Computed values

| crystal | case | theory | remark | iridium 4f7/2 electron binding energy below the Fermi level after calibration against a single experimental peak [eV] | XPS chemical shift of Ir 4f7/2 from the substrate component [eV] |
|---|---|---|---|---|---|
| bare Ir(111) | surface Ir atom (bonded to H and 9 Ir, and to Si of the adsorbate; 0.2 Å above the adsorbate-free surface's top heavy atom) beside reacted SiHMe3 (split into C3H9Si (on Ir) and H (on Ir)), coverage 0.98 per nm² | PBEsol ΔSCF on r2SCAN+rVV10 geometries | its lab check passed, but had no case like this; other products may be lower | 60.40 | -0.41 |